| crystal | space group | system | functional | remark | work function Φ [eV] |
|---|---|---|---|---|---|
| (11-20) Au3Zn surface | No. 187 | 8.7 Å film | HSEsol | - | 4.76 |
| (100) Ba2Sr3Pd surface | No. 71 | 11.0 Å film | rMS-RPBEl | - | 2.35 |
| (10-10) Sc3AgAl3Ge2 surface | No. 189 | 11.7 Å film | vdW-DF3-opt2 | - | 3.58 |
| (001) In3Te surface | No. 62 | 9.7 Å film | HSE06 hybrid DFT | - | 3.89 |
| (101) PtAl4Ge surface | No. 123 | 3.4 Å film | DFT-LDA | - | 4.25 |
| (10-11) Ti7Ni6 surface | No. 166 | 4.1 Å film | HISS | - | 4.06 |
| (110) Ru2AgCu3 surface | No. 38 | 4.4 Å film | DFT-LDA | - | 5.04 |
| (10-10) Sc4AgZn2Al surface | No. 166 | 6.8 Å film | r2SCAN meta-GGA | - | 3.45 |
| Au2Ga5 | - | film, in (001) orientation,, about 10 Å thick (on the ordered crystal's own axes), with Hg for the outermost Au | HSE06 hybrid DFT | - | 4.17 |
| (101) Y2ScIn2 surface | No. 127 | 7.6 Å film | r2SCAN+D3(BJ) | - | 3.40 |
| (001) Mn3CoSi surface | No. 198 | 6.0 Å film | r2SCAN meta-GGA | doubtful | 3.90 |
| (010) Ag2GaS3 surface | No. 9 | 17.9 Å film | r2SCAN-L | - | 6.00 |